r2SCAN on HSE06 geometries run on beta-gallium(III) oxide, W_{Ga} center, charge +2, spin 1/2, on the Ga site with 6 O at a mean 2.00 Å, about Cs symmetry, nucleus: W with 6 O at 1.91 to 2.07 Å, part of the defect and with the most spin (remark: transition-metal guests' couplings missed their lab check; the orbital term is left out, and may be large; the isotropic part lacks core polarization; in a test radical the isotropic part was over 25% off the all-electron value) finished: axial ¹⁸³W hyperfine coupling b (A∥ = a + 2b) = -30.6 MHz
r2SCAN+rVV10//rev-vdW-DF2 run on Al/Ni-terminated NiAl(110) with an adlayer of C atoms, 0.94 nm² surface supercell (remark: not checked against measurements; the surface itself rearranges) finished: mean formation energy per adsorbate (6.4 per nm², against CH4(g) and H2(g)) = 2.86 eV, mean formation energy per adsorbate (8.5 per nm², against CH4(g) and H2(g)) = 2.94 eV